Crystal  Space group  Functional  Result
Mn2RhZn  F-43m  DFT (r2SCAN)  shortest Mn–Mn bond length 2.62 angstrom; NN Mn–Rh separation 2.62 angstrom; NN Mn–Zn separation 2.62 angstrom
Sc2NH2  P-3m1  DFT (r2SCAN)  NN Sc–H separation 2.05 angstrom; NN Sc–N separation 2.25 angstrom
rozenite (FeSO4·4H2O)  -  r2SCAN+U+rVV10  NN H–O separation 0.97 angstrom; NN S–O separation 1.47 angstrom; NN Fe–O separation 2.10 angstrom
BaV2MoO8  C2/m  r2SCAN+U  NN V–O separation 1.64 angstrom; NN Mo–O separation 1.98 angstrom; NN Ba–O separation 2.82 angstrom
MnSe2 (manganese diselenide)  R-3m  r2SCAN+rVV10  NN Mn–Se separation 2.48 angstrom
Ba4NpS6  R-3c  r2SCAN+rVV10  NN Np–S separation 2.70 angstrom; NN Ba–S separation 3.12 angstrom
Hf4CoRh3  I4/mmm  DFT (r2SCAN)  NN Hf–Rh separation 2.78 angstrom; NN Hf–Co separation 2.79 angstrom
LaPdBN  P4/nmm  DFT (r2SCAN)  NN B–N separation 1.41 angstrom; NN Pd–B separation 2.32 angstrom; NN La–N separation 2.51 angstrom
CsI2  I4/mmm  r2SCAN+rVV10  shortest I–I bond length 2.89 angstrom; NN Cs–I separation 3.80 angstrom
BiAsO3  P2_1/m  r2SCAN+rVV10  NN As–O separation 1.72 angstrom; NN Bi–O separation 2.14 angstrom
RbTlZnI4  P2_1/m  r2SCAN+rVV10  NN Zn–I separation 2.58 angstrom; NN Tl–I separation 3.52 angstrom; NN Rb–I separation 3.56 angstrom
FrCmPo2  R-3m  r2SCAN+rVV10  closest curium–polonium separation 3.24 angstrom; NN Fr–Po separation 3.92 angstrom
Zr4CoAl  P4/mcc  DFT (r2SCAN)  NN Zr–Co separation 2.71 angstrom; shortest Al–Al bond length 2.72 angstrom
Mo2Rh3Ir3  Amm2  DFT (r2SCAN)  shortest Ir–Ir bond length 2.69 angstrom; NN Mo–Rh separation 2.69 angstrom
Tl2PaSbO6  Fm-3m  DFT (r2SCAN)  NN Sb–O separation 2.01 angstrom; NN Pa–O separation 2.19 angstrom; NN Tl–O separation 2.97 angstrom
Rb3Pu3NbS8  R-3m  r2SCAN+rVV10  NN Nb–S separation 2.55 angstrom; NN Pu–S separation 2.77 angstrom; NN Rb–S separation 3.28 angstrom
LaCoGa6  P4/mmm  DFT (r2SCAN)  shortest Ga–Ga bond length 2.43 angstrom; NN Co–Ga separation 2.47 angstrom; NN La–Ga separation 3.23 angstrom
CaSiF6·2H2O  P2_1/c  DFT (r2SCAN)  NN H–O separation 0.97 angstrom; NN Si–F separation 1.68 angstrom; NN Ca–F separation 2.31 angstrom
Cs2Ac2PuO6  C2/m  r2SCAN+U  NN Pu–O separation 2.23 angstrom; NN Ac–O separation 2.48 angstrom; NN Cs–O separation 3.11 angstrom
Sc3Ga2Al  Cmmm  DFT (r2SCAN)  NN Sc–Ga separation 2.86 angstrom; NN Sc–Al separation 2.90 angstrom
CaRhIrGa2  I-4m2  DFT (r2SCAN)  NN Ir–Ga separation 2.45 angstrom; NN Rh–Ga separation 2.45 angstrom; NN Ca–Rh separation 3.27 angstrom
LaNbGe  P4/nmm  DFT (r2SCAN)  NN Nb–Ge separation 2.76 angstrom; NN La–Ge separation 3.11 angstrom
Sr2Ni5Cu5  Pmmm  DFT (r2SCAN)  NN Ni–Cu separation 2.44 angstrom; shortest Cu–Cu bond length 2.50 angstrom; NN Sr–Cu separation 2.89 angstrom
Y6Rh5Zn  Immm  DFT (r2SCAN)  NN Y–Rh separation 2.95 angstrom; NN Y–Zn separation 3.00 angstrom